Calculated properties

Q: What does PBEsol at r2SCAN's lattice give for Zr on Y's site next to interstitial O in cubic Y2O3 (space group Ia-3) (charge -2, C1 symmetry, local vibrational mode: the highest of 2, mainly a stretch of Zr-O) (remark: its lab check passed, but had no case like this)?
A: The harmonic vibrational frequency is 651 cm^-1.

Task: estimate the LAK on r2SCAN geometries result for an In atom (bonded to 5 O; to 6 O without the defect; 2.38 Å from the defect) at an O vacancy holding one H (charge -1; as H on metal; the missing O was bonded to 2 In and 1 Ga; nearest metals Ga at 1.8 Å, In at 2.0 Å, In at 2.4 Å, In at 3.4 Å and In at 3.5 Å) in amorphous In-Ga-O with In:Ga = 2:1 (remark: such values missed their lab check, which had only other elements; a learned potential made the glass; it may ionize in a larger cell; metals trap two of the electrons, and in HSE06 such forms are almost never as stable as charge +1; includes a lasting rearrangement of the glass).
Answer: ¹¹⁵In quadrupolar coupling constant C_Q 341 MHz

Q: What does r2SCAN on HSE06 geometries give for interstitial H adjacent to C incorporated on the B sublattice (H(i)–C(B)) in zinc-blende BN (charge -1, spin 1/2, about Cs symmetry, nucleus: C with 1 H at 1.03 Å and 2 N at 1.44 Å, part of the defect and with the most spin) (remark: this charge is never the stable one; in a test radical the isotropic part was over 25% off the all-electron value)?
A: The ¹³C isotropic hyperfine parameter a_iso is 591 MHz and the axial component b of the carbon-13 hyperfine tensor (A∥ = a + 2b) is 44.3 MHz.

Q: What does r2SCAN+rVV10 on rev-vdW-DF2 geometries give for an ordered monolayer of the phosphonic acid C11H25O4P (R-PO(OH)2 → RPO3H* + ½ H2, R = 11-hydroxyundecyl) on clean Ir(111) single-crystal surface (packing density 3.93 molecules/nm², 1 per supercell) (remark: this kind of calculation missed its lab check; such changes were mostly too negative)?
A: The change in work function after coating (Δφ) is -1.90 eV.